Calculated properties

* high-temperature La2WO6, -2.25% biaxial strain parallel to (001): PBEsol computed direct band gap 2.894 eV
* rhombohedral In2Al3AsP4 [R3m]: r2SCAN computed direct band gap 1.636 eV
* rhombohedral BaSrZr2O6 [R3m]: HSE06 computed direct band gap 4.891 eV, hole effective mass (harmonic mean over directions) 1.284 m0
* ZnHg3Se2Te2 [Cmm2]: HSE06 computed direct band gap 0.320 eV
* triclinic Na2ZnBr2I2 [P1]: PBEsol computed direct band gap 3.295 eV
* orthorhombic F (elemental fluorine) [Cmce], under 4 GPa: HSE06+D3 computed direct band gap 6.283 eV
* monoclinic Mg2ZnGeO4 [C2/m]: PBEsol computed direct band gap 2.462 eV
* C6H8N10O10 [P-1]: DD-PBE0 computed direct band gap 5.085 eV
* triclinic C10H4Cl2N2S [P-1], under 3 GPa: GW (G0W0 from r2SCAN) computed direct band gap 2.883 eV
* In2Ga2B4AsP7 [P1], P1 order with 32% unlike pairs: HSE06 (remark: doubtful: a label or description may not fit the structure that was computed) computed direct band gap 1.073 eV
* triclinic HgGaCl4 [P-1], under 4 GPa: LDA computed direct band gap 2.759 eV
* orthorhombic Cl (elemental chlorine) [Cmce], under 1.5 GPa: DD-PBE0 computed direct band gap 5.280 eV
* orthorhombic Au2CdSnS4 [Pmn21]: WC computed direct band gap 0.921 eV
* cubic UPtCu4 [F-43m]: HSE06 computed direct band gap 0.634 eV, hole effective mass (harmonic mean over directions) 2.018 m0
* orthorhombic Ti3Pt3GeSi2 [Imm2]: HSE06 computed direct band gap 1.830 eV, median of the energy distribution of optical transitions 4.054 eV
* orthorhombic Cs2Te3 [Cmc21]: HSE06@PBE computed direct band gap 1.159 eV
* monoclinic C4H12Al2B12Cl12 [P21/c], under 3 GPa: DD-r2SCANH computed direct band gap 5.679 eV
* monoclinic Sr3N2 (tristrontium dinitride) [C2/m]: LDA computed direct band gap 0.792 eV
* monoclinic MgZnSn2P4O16 [C2/m], +1.5% biaxial strain parallel to (001): r2SCAN computed direct band gap 3.635 eV
* rutile germanium(IV) oxide [P42/mnm], uniaxial strain ∥ [100]: +0.5%: GW (G0W0 from PBE) computed direct band gap 3.615 eV; vs observed: unstrained GeO2 (rutile, P42/mnm): band gap 4.68 eV
* hexagonal SrPtO3 [P63/mmc]: PBEsol computed direct band gap 1.945 eV
* triclinic C6H4F8N2O6 [P-1]: PBE0 computed direct band gap 7.177 eV
* monoclinic SnWO5 [C2], uniaxial strain ∥ [010]: +3%: GW (G0W0 from HSE06) computed direct band gap 4.624 eV
* orthorhombic CaMgTi4O10 [Amm2], uniaxial strain ∥ [001]: -0.5%: DD-r2SCANH computed direct band gap 6.158 eV